* Ba4Li3AgP4 (No. 44): HSE06 average distance between Li and its 3 nearest neighbours 2.590 angstrom